compound	symmetry	system	functional	result
K2AsGeH	P21/m, #11	-	r²SCAN+rVV10	mass density 2.992 g/cc; mean distance to the closest neighbouring atom 2.224 Å; cell length a 6.388 Å; cell parameter along the b axis 3.931 Å; cell parameter along the c axis 10.24 Å; angle between the a and c axes of the conventional cell 101.7 °
WTi2S6 (tungsten titanium sulfide)	C2/m, #12	-	r²SCAN+rVV10	mass density 4.539 g/cc; mean distance to the closest neighbouring atom 2.409 Å; cell length a 15.27 Å; cell parameter along the b axis 3.326 Å; cell parameter along the c axis 7.165 Å; angle between the a and c axes of the conventional cell 108.4 °
BiTaTe4 (bismuth tantalum telluride)	C2/m, #12	-	r²SCAN+D3(BJ)	mass density 7.781 g/cc; mean distance to the closest neighbouring atom 2.847 Å; cell length a 14.63 Å; cell parameter along the b axis 3.988 Å; cell parameter along the c axis 7.468 Å; angle between the a and c axes of the conventional cell 118.1 °
LiMnZrS4 (lithium manganese zirconium sulfide)	Imma, #74	-	DFT-r2SCAN	mass density 3.319 g/cc; mean distance to the closest neighbouring atom 2.425 Å; cell length a 7.391 Å; cell parameter along the b axis 7.527 Å; cell parameter along the c axis 10.12 Å; Li-site bond length averaged over the 4 nearest neighbours 2.403 Å
Hf2ZnAl intermetallic	Amm2, #38	-	DFT-r2SCAN	mass density 10.09 g/cc; mean distance to the closest neighbouring atom 2.695 Å; cell length a 4.141 Å; cell parameter along the b axis 3.289 Å; cell parameter along the c axis 10.86 Å; shortest interatomic distance involving Zn 2.536 Å
C10H6Br2AuI4N2	P-1, #2	-	r²SCAN+D3(BJ)	mass density 3.727 g/cc; mean distance to the closest neighbouring atom 1.477 Å; cell length a 6.759 Å; cell parameter along the b axis 8.657 Å; cell parameter along the c axis 8.754 Å; d_avg (Br site to first-shell neighbours) 2.688 Å
VFeCoGa	F-43m	+0.8% uniaxial strain along [001]	DFT-PBEsol	mass density 8.599 g/cc; mean distance to the closest neighbouring atom 2.453 Å; smallest first-neighbour distance of vanadium 2.453 Å; maximum first-shell V–neighbour separation r_max 2.453 Å; mean transverse normal strain -0.359 %
Ni6InO8 (nickel indium oxide)	Fm-3m, #225	-	DFT-r2SCAN	mass density 5.555 g/cc; mean distance to the closest neighbouring atom 1.881 Å; cell length a 8.927 Å; Ni-site bond length averaged over the 4 nearest neighbours 1.857 Å